| formula | space group | case | functional | remark | result |
|---|---|---|---|---|---|
| GaN(10-10) (clean surface) | - | C atom (in C6H16NSi; bonded to H, 2 C and N; one of 2 alike) of reacted SiH3(NiPr2) (split into C6H16NSi (on Ga and N) and H (on Ga)), coverage 1.01 per nm² | HSE06 ΔSCF on r2SCAN+rVV10 geometries | its lab check passed, but had no case like this; other products may be lower | EB(C 1s) (adsorbate-free surface E_vac = 0, calibrated to one experimental line) 291.47 eV |
| the aqueous oxidation of the Ge-H bond of Ge(GeH3)(SiH3)2-H (a cluster model of SiGe) by HO2⁻ | - | 3 further explicit waters, etchant at 1 mol/L, one-step oxidation | ωB97M-V/SMD//B3LYP-D4 | this method missed its lab check; probably too high, as this functional overestimates saddles with a long O-O bond; ωB97M-V's barriers for Ge and SiGe are far above those from measured etch rates | overall free-energy barrier ΔG‡ (25 °C, largest climb from the reactants or any earlier minimum) 130.2 kJ/mol; log10 of the Eyring rate constant per bond (s⁻¹) at 25 °C and 1 M etchant -10.0; log_10 of the per-bond second-order Eyring rate constant (M⁻¹ s⁻¹) at 25 °C in the dilute limit -10.0 |
| (101)-oriented alpha-cristobalite SiO2 with 4.9 Q3 Si-OH surface sites per nm² | - | band of the antisymmetric Si-O stretch of O bonded to C and Si (mixed with the skeletal bend at Si bonded to C and three O; 2 modes per cell) at the reacting site after the step O-H* + Si(nPr)(OMe)3 → O-Si(nPr)(OMe)2* + MeOH, 1.6 nm² cell | rev-vdW-DF2 | not checked against measurements; the product may have lower forms | surface-normal component of the infrared intensity per cell 2.1 km/mol |
| HfZrO4 | Pc | Al substituting for Zr paired with interstitial H (Al(Zr)–H(i)), polar orthorhombic phase, Hf and Zr in alternate (001) planes, charge +1, spin 1/2, about C1 symmetry, nucleus: Al with 5 O at 1.85 to 1.97 Å and 1 H at 2.13 Å, part of the defect, 2.52 Å from the atom with the most spin | HSE | a lower, rearranged state exists | ²⁷Al CQ 5.40 MHz; asymmetry of the EFG tensor 0.05; spin-up minus spin-down electron count in the atom's Voronoi cell -0.001 electrons; Ns↑ − Ns↓ in the atom's PAW sphere -0.001 electrons; local p-channel spin population (PAW-sphere projection) -0.001 electrons |
| *HCOOH + *Cl → *HCOO + *HCl on Rh(100) | - | - | harmonic transition-state theory on RPBE//rev-vdW-DF2 | freeing the products takes more than this barrier; probably too high; no saddle, and the path may rise further; a reactant or product has no intact minimum | log10 of the forward rate coefficient in s⁻¹ per surface site at 200 °C, for unit coverages of the reactants 4.2; log10 of the forward rate coefficient in s⁻¹ per surface site at 300 °C, for unit coverages of the reactants 5.9; log10 of the forward rate coefficient in s⁻¹ per surface site at 400 °C, for unit coverages of the reactants 7.1 |
| amorphous Ga-Zn-O with Ga:Zn = 2:1 | - | O atom (neighbours Ga at 1.89 Å (which has 4 O), Ga at 1.90 Å (4 O), Ga at 2.00 Å (5 O)), defect-free, quenched sample 7 | LAK ΔSCF on r2SCAN geometries | not checked against measurements; a learned potential made the glass | core-electron binding energy shift ΔCEBE of O 1s from the O mean in the defect-free film 0.75 eV |
| galena (PbS) | Fm-3m | Ge substituting for S (Ge(S)) | DD-RSH-CAM | - | closest germanium–lead distance, charge state -1 2.90 angstrom; Δr(Ge) from the lattice site, q = -1 0.00 angstrom; closest germanium–lead distance, charge state -2 2.88 angstrom; Δr(Ge) from the lattice site, q = -2 0.00 angstrom |
| SiHI2 adsorbed on Si-terminated IrSi(011) (axes b < a < c) precovered with 5.1 F per nm² | - | 1.57 nm² cell | rev-vdW-DF2 | - | q_Bader(ads) 0.96 e; adsorbate-induced work function change -0.79 eV; maximum harmonic vibrational wavenumber of the adsorbate 2155 cm^-1 |
| •Ge≡O3 defect near the GeO2/Ge(001) interface | - | 3.7 Å into the amorphous GeO2 from interface 2, total charge 0, reaction: Ge-H + NH3 → Ge-NH2 + H2 | r2SCAN+rVV10 | one path at one site in one model; the bonds that change differ from those named; more than one step, with one saddle converged; not checked against measurements | energy of the transition state with respect to a lone neutral passivated site and a free NH3 molecule 1.07 eV |
| amorphous In-Zn-O with In:Zn = 2:1 | - | Zn atom (bonded to 3 O; to 4 O without the defect; 3.73 Å from the defect) at interstitial H (charge -1; as a hydroxyl; nearest metals In at 2.4 Å, In at 2.7 Å, In at 2.7 Å, In at 2.8 Å and Zn at 2.8 Å) | LAK on r2SCAN geometries | such values missed their lab check; a learned potential made the glass; the structure isn't a minimum in HSE06; it may ionize in a larger cell; metals trap two of the electrons, and in HSE06 such forms are almost never as stable as charge +1 | ⁶⁷Zn NQCC (C_Q) 13.4 MHz |
| bare rutile GeO2(110) slab | - | etch step Br2(g) → Br (on 1 Ge) + Br (on 1 O) (Br2 breaking its Br-Br bond), 1.07 nm² cell | r2SCAN+rVV10 | not checked against measurements; may be too low, as electrons may enter the slab's coarsely sampled conduction band; sensitive to the slab's thickness | intrinsic activation barrier (referenced to the adsorbed reactants) 1.14 eV; barrier height relative to the separated reactants 0.39 eV; reverse activation energy 0.88 eV; overall activation energy (maximum energy increase from any state to any subsequent state) 1.14 eV |
| TiSi2 | Cmcm | P migration by the interstitial mechanism, at rest P takes a site of Si and pushes that atom out, at the highest saddle for diffusion within the (010) plane, P next to 4 Si and 1 Ti, host Si displaced off the lattice sites | r²SCAN | - | ħω of P (softer of two modes perpendicular to the path, fixed host) 21 meV; higher P vibrational frequency ħω normal to the jump path in a rigid host lattice 64 meV |
| F on O's site in amorphous InGaZnO4 of low density (5.24 g/cm³) | - | at an O site originally bonded to Ga at 1.83 Å, Zn at 1.98 Å, In at 2.05 Å | DD-PBE0 | a learned potential made the glass; not checked against measurements; one site in one model | Fermi level, counted upwards from the conduction band minimum, at which the ion takes two electrons and parts into a neutral O vacancy and a distant ion (charge +1) -0.28 eV |
| aqueous conversion of [Cr(C4H5O6)(H2O)4]²⁺ (octahedral, quartet, ligand bound by 1 alcohol OH and 1 carboxyl O, protonated at alcohol O, carboxyl O and coordinated alcohol O) to [Cr(C4H5O6)(H2O)5]²⁺ (octahedral, quartet, ligand bound by 1 carboxyl O, protonated at alcohol O ×2 and carboxyl O) | - | balanced by liquid water; ligand, in any protonation state: L-tartrate | PBE0-D3(BJ)/SMD//B3LYP-D4 with no outer waters | not checked against measurements | standard Gibbs energy change (ΔG°, 25 °C) -2.9 kJ/mol |
| amorphous In-Zn-O with In:Zn = 1:1 | - | O atom (of a hydroxyl; neighbours In at 2.12 Å (which has 6 O), In at 2.18 Å (6 O); H at 1.007 Å; 1.01 Å from the defect) at interstitial H (charge -1; as a hydroxyl; nearest metals In at 2.5 Å, In at 2.7 Å, In at 2.8 Å, In at 2.8 Å and In at 3.1 Å) | r²SCAN | not checked against measurements; a learned potential made the glass; it may ionize in a larger cell; metals trap two of the electrons, and in HSE06 such forms are almost never as stable as charge +1; without the cell's charged background, about 0.2 eV higher per unit of positive charge; with the core hole its sign may differ | ΔEB(O 1s, initial state) with respect to the pristine-film O average 0.42 eV; initial-state O 1s core-level shift (CLS) from the same atom's binding energy in the pristine structure 0.09 eV |
| bare Co(0001) | - | C atom (in C2H5; bonded to 3 H and C) of the adsorbed product of the step ZnEt* → Zn* + Et* (earlier: ZnEt2 dissociates at its bond to Et), coverage 1.19 per nm² | PBEsol ΔSCF on r2SCAN+rVV10 geometries | not checked against measurements; the product may have lower forms | C 1s core-level shift vs. C bonded to 3 H and C in gaseous DEZ (adsorbate-free surface work function added) -0.73 eV |